DFT (r2SCAN) predicts that jacutingaite (HgPt₂Se₃) has an energy of the lowest-lying plasmon of 17.95 eV and a hyperbolic bandwidth of 0.00 eV.
r²SCAN+rVV10 predicts that rhombohedral BaSrPtZn [R3m] has an energy of the lowest-lying plasmon of 2.81 eV and a width Δ(ħω) of the transparency band above the plasmon of 0.00 eV.
DFT (r2SCAN) gives trigonal CaPdAsO₆ [P312] an energy of the lowest-lying plasmon of 0.52 eV and a width Δ(ħω) of the transparency band above the plasmon of 0.05 eV.
DFT (r2SCAN) predicts that monoclinic HfTi₅N₅ [C2/m] has an energy of the lowest-lying plasmon of 12.50 eV and a hyperbolic bandwidth of 0.00 eV.
DFT (r2SCAN) predicts that orthorhombic tricopper silicide [Pmmn] has an energy of the lowest-lying plasmon of 17.40 eV.
DFT (r2SCAN) gives tetragonal K₂PtNpO₆ [I4/mmm] an energy of the lowest-lying plasmon of 23.45 eV and a hyperbolic bandwidth of 0.16 eV.
DFT (r2SCAN) predicts that tetragonal Ce₂IrIn₈ [P4/mmm] has an energy of the lowest-lying plasmon of 12.06 eV.
DFT (r2SCAN) predicts that hexagonal Hf₅NiSn₃ [P6₃/mcm] has an energy of the lowest-lying plasmon of 16.11 eV and a hyperbolic bandwidth of 0.00 eV.